MoSi₂ (C11b), (114)[11̄0] symmetric tilt GB, B on Si site, replacing the least crowded silicon atom, one solute atom for every 0.81 nm²; r2SCAN meta-GGA (remark: not checked against measurements; the solute relaxes over 1 Å off that site); segregation energy from a substitutional site in bulk MoSi2 (negative if bound) -0.69 eV